Calculated properties

| crystal | space group | functional | energy of formation [eV per atom] |
|---|---|---|---|
| GaTiN | P4/nmm | r²SCAN | -1.24 |